IrAgCu$_{2}$ (space group P4/mmm, #123), at a pressure of 2.5 GPa; DFT (r2SCAN); volume change: -1.393 %
NbCoNiAl (space group F$\bar{4}$3m, #216); DFT (PBEsol); DOS within ~0.2 eV of E$_{F}$: 0.995 states/eV per atom; average Fermi velocity: 2.135 10⁵ m/s; spin polarisation in the vicinity of the Fermi level: -22.90 %; highest spin magnetic moment among all atomic sites: 0.510 Bohr magnetons
Cu2ZnPbS2Se2 (space group Fmm2); PET-OMat-S (machine-learned potential); mean atomic volume: 22.8 A^3/atom
HfRhBi (space group F$\bar{4}$3m, #216); rSCAN; mean atomic volume: 21.7 A^3/atom
Zr$_{3}$CN (space group R$\bar{3}$, #148); SOGGA; mean atomic volume: 14.5 A^3/atom
CaAcGaO$_{4}$ (space group I4mm, #107); MACE-MPA-0 (machine-learned potential); modulus of rigidity (Hill average): 61.58 GPa; Young's modulus (Voigt–Reuss–Hill average): 159.7 GPa; C$_{11}$: 201.6 GPa; C$_{12}$: 106.5 GPa; C$_{13}$: 97.10 GPa; C$_{33}$: 177.1 GPa
ZnIn$_{2}$SnO$_{6}$ (space group R3, #146); DFT (r2SCAN); mean atomic volume: 12.1 A^3/atom
Cs$_{3}$Au$_{2}$I (space group Immm, #71), -3% axial strain in the [001] direction; PET-OMat-S (machine-learned potential) (remark: without LO-TO splitting); highest-frequency Γ mode without LO–TO splitting: 70 cm^-1
Cs$_{2}$CaClI$_{3}$ (space group Immm, #71); DFT (r2SCAN); mean atomic volume: 46.5 A^3/atom
SnSi3Ge4 (space group R3m); hybrid DFT (HSE06); calculated smallest direct gap: 0.453 eV
Cs$_{2}$KMoBrF$_{5}$ (space group I4mm, #107), +1.5% equibiaxial strain in (001); GAM; highest spin magnetic moment among all atomic sites: 2.632 Bohr magnetons; total energy per atom referenced to zero strain: 1.055 meV per atom; mean in-plane stress σ$_{∥}$ (positive = tensile): 0.571 GPa
ordered Zn$_{0.5}$Hg$_{0.5}$O (space group C2/c, #15), -1.5% equibiaxial strain in (001); DFT (PBEsol) (remark: without LO-TO splitting); highest-frequency Γ mode without LO–TO splitting: 613 cm^-1
Sn$_{3}$InO (space group Pm$\bar{3}$m, #221), +1% equibiaxial strain in (001); SevenNet-l3i5 (machine-learned potential); lowest zone-center optical phonon frequency (negative if imaginary): -266.4 cm^-1
YRuIr (space group Imma, #74), -3% equibiaxial strain in (001); DFT (r2SCAN); DOS within ~0.2 eV of E$_{F}$: 0.886 states/eV per atom; total energy per atom referenced to zero strain: 22.18 meV per atom; mean in-plane stress σ$_{∥}$ (positive = tensile): -6.896 GPa
H$_{2}$Mg$_{2}$O$_{3}$ (space group P$\bar{3}$m1, #164); HSE06+D3(BJ); mean atomic volume: 8.2 A^3/atom
Sn2Cd4SeTe5 (space group P3m1), on the lattice of Sn2Ge4SeTe5; DFT (r2SCAN) (remark: doubtful); DOS within ~0.4 eV of E$_{F}$: 0.207 states/eV per atom
behierite (BTaO$_{4}$); DFT (PBEsol); incompressibility: 292 GPa
TiRuCu$_{2}$ (space group P4/mmm, #123); DFT (PBEsol); direction-averaged ρλ: 34.95 10⁻¹⁶ Ω m²; ρλ perpendicular to the c-axis: 38.82 10⁻¹⁶ Ω m²; c-axis resistivity scaling figure of merit (ρ$_{0λ}$): 29.15 10⁻¹⁶ Ω m²; Poisson's ratio (Voigt–Reuss–Hill average): 0.312; longitudinal wave velocity of the polycrystalline aggregate: 5.912 km s⁻¹; polycrystalline transverse sound velocity: 3.091 km s⁻¹
ordered CaS$_{0.25}$Se$_{0.75}$ (space group Pmmm, #47); DFT (PBEsol); lowest zone-center optical phonon frequency (negative if imaginary): 86.49 cm^-1; isotropic average of the lattice thermal conductivity tensor at room temperature: 10.10 W/m·K; direction-averaged lattice contribution to the thermal conductivity at room temperature with every element isotopically pure: 10.59 W/m·K
ZrRuCoSi$_{2}$ (space group I$\bar{4}$m2, #119); r2SCAN-L; DOS within ~0.2 eV of E$_{F}$: 0.482 states/eV per atom
YScZn$_{4}$ (space group C2/m, #12), in the YScAg$_{4}$ lattice; DFT (PBEsol); DOS within ~0.2 eV of E$_{F}$: 0.701 states/eV per atom
SrPtZn$_{2}$Ga (space group Imm2, #44); DFT (LDA); E$_{f}$: -0.52 eV per atom
Al3P2As (space group I-4m2), +1% biaxial strain in the (001) plane; PET-OMat-S (machine-learned potential) (remark: without LO-TO splitting); highest-frequency Γ mode without LO–TO splitting: 425 cm^-1
Ca$_{3}$La$_{2}$ (space group R$\bar{3}$m, #166); HISS; mean atomic volume: 42.8 A^3/atom